Simulation summary

Fm-3m aluminum (100)/Pm-3m Ti3AlC (100) stack; r2SCAN+rVV10; work of separation: 2.84 J/m^2; minimum atom–atom distance between film and substrate: 2.14 Å; contact potential V_c: -0.0371 eV